| compound | space group | system | theory | remark | principal ⁷⁵As hyperfine value (smallest in size) [MHz] | principal ⁷⁵As hyperfine value (middle in size) [MHz] | principal ⁷⁵As hyperfine value (largest in size) [MHz] |
|---|---|---|---|---|---|---|---|
| zinc-blende GaAs | F-43m | Ga on As's site next to a vacancy of As, charge 0, spin 1/2, about C1 symmetry, nucleus: As with 4 Ga at 2.40 to 2.51 Å, 3.8 Å from the atom with the most spin | HSE06 | the isotropic part lacks core polarization; in a test radical the isotropic part was over 25% off the all-electron value | 60.8 | 62.7 | 120 |